{"compound": "gold(III) bromide (AuBr₃)", "space_group": "R-3m", "method": "r²SCAN", "remark": "without LO-TO splitting", "highest zone-center phonon [cm⁻¹]": 161}